DFT results

cubic boron nitride, nitrogen-on-boron antisite defect, charge +1, spin 1/2, about C3v symmetry, nucleus: B with 4 N at 1.55 to 1.57 Å, 2.8 Å from the atom with the most spin, mean of 3 alike; DFT-HSE06; e²qQ/h for ¹¹B: -0.09 MHz; site spin magnetisation (Voronoi-cell integration): 0.000 electrons